First-principles data

Q: What does optB88-vdW//rev-vdW-DF2 give for SiI3N(C(CH3)(NCH(CH3)2))(CH(CH3)2) adsorbed on Ni-terminated δ-Ni2Si(100) (axes b < a < c) (remark: the same calculation in rev-vdW-DF2 missed its lab check; a lower, chelated state may have been missed)?
A: The adsorption energy E_ads (negative = bound) is -2.08 eV and the formation energy referenced to gas-phase CH4, NH3, SiH4, HI and H2 is 1.83 eV.

Task: estimate the PBE0-D3(BJ)//ωB97X-D3(BJ) result for the gas-phase dissociative electron attachment e⁻ + SiMe3(NEt2) → SiMe2(NEt2)⁻ + CH3 (remark: not checked against measurements).
Answer: 0 K thermochemical limit for the reaction 2.97 eV

Task: estimate the harmonic transition-state theory on rev-vdW-DF2 result for HCN* → CH* + N* on the Si-terminated Mo3Si(110) surface (remark: this method missed its lab check on barriers).
Answer: log₁₀ of the forward rate constant kf (s⁻¹) at 200 °C 4.2, log₁₀ of the forward rate constant kf (s⁻¹) at 300 °C 5.8, log₁₀ of the forward rate constant kf (s⁻¹) at 400 °C 6.9, log10 of the reverse rate constant in s⁻¹ at 300 °C, per site at unit coverages 5.7 and log10 of the reactive sticking probability at 300 °C 0.0

Q: What does PBE0-D3(BJ)//ωB97X-D3(BJ) give for the gas-phase dissociative ionization e⁻ + Zr(MeCp)2Me → Zr(MeCp)2⁺ + CH3 + 2 e⁻ (remark: not checked against measurements)?
A: The 0 K thermochemical limit for the reaction is 7.89 eV.

Task: estimate the ωB97M-V/C-PCM//B3LYP-D4 result for the H2O + SiH(SiH3)2(SiH2OH) reaction yielding SiH2(OH)2 + SiH2(SiH3)2 in water (undissociated molecules at 1 mol/L in pure water, no explicit solvent) (remark: checked against only a few measurements).
Answer: ΔrG(25 °C) -113.9 kJ/mol

Task: estimate the rev-vdW-DF2//r²SCAN+rVV10 result for trimethylaluminum (TMA) on H-terminated Si(111) (one H per top-layer Si atom) (coverage 0.87 per nm², intact) (remark: not checked against measurements).
Answer: energy of adsorption from one-half of an isolated hexamethyldialuminum molecule 0.02 eV

Q: What does PBE0-D3(BJ) on r²SCAN+rVV10 geometries give for the reaction Se-Se + HF → Se-F + H-Se of one molecule with one Se-Se bond in amorphous GeSe2 network (at one 2.36 Å bond picked as typical, with the attacked Se bonded to 1 Se and 1 Ge, and the leaving Se to 1 Ge and 1 Se at an angle of 98° to the bond) (remark: a learned potential made the glass)?
A: The theoretical band gap Eg at Γ of the pristine host (no molecule present) is 2.36 eV and the theoretical HOMO–LUMO gap of the reactant-complex cell at Γ is 2.35 eV.

Q: What does rev-vdW-DF2//r²SCAN+rVV10 give for the reaction Sc(acac)2* + F* + Sn(acac)2(g) → Sc(acac)3* + SnF(acac)(g) at a top Sc atom (originally bonded to 5 F) on five-coordinate site of ScF3(100) (1.62 nm² cell) (remark: not checked against measurements; a state may be metastable; crowded by its periodic images; includes a rearrangement of the surface)?
A: The reaction energy ΔE for taking up the ligand is 1.52 eV.